DFT results

Q: What does DFT-PBEsol give for fluorite-type silicon dioxide?
A: The energy relative to the P41212 structure is 1121 meV/atom.

Task: estimate the PW91 result for CO<sub>2</sub> (carbon dioxide) (P6<sub>2</sub>22, #180).
Answer: energy relative to the P41212 structure 249.8 meV/atom